DFT results

One Kr atom in Zr2Al2O7 in the amorphous state (static geometry at the minimum-energy site of one simulation cell, centre 1.58 Å from the closest atom of the guest-free glass, closest contact Kr···O = 2.58 Å) was studied in r²SCAN+rVV10 (remark: a learned potential made the glass; bonds of the glass change), where its Bader topological charge of Kr equals 0.00 e, its greatest distance moved by any atom of the glass equals 1.36 Å, its host strain energy equals 1.55 eV and its strain energy remaining after removal of the gas equals 0.91 eV.
Within r²SCAN+rVV10, one Kr atom in La2Si2O7 in the amorphous state (at the TS, bottleneck of one cell, d(center–nearest atom) = 1.75 Å in the unperturbed host, guest–host d_min = 2.71 Å for Kr···O) (remark: a learned potential made the glass; bonds of the glass change; what the saddle joins is unconfirmed; one of the path's saddles is unconfirmed, so the barrier may be too low; a lower path may be missing) is found to have a Bader topological charge of Kr of 0.03 e, a greatest distance moved by any atom of the glass of 1.52 Å and a host strain energy of 2.10 eV.